Simulation summary

Hg3La2O6 (space group R-3c) by HSE06 -> calculated band gap 4.0 eV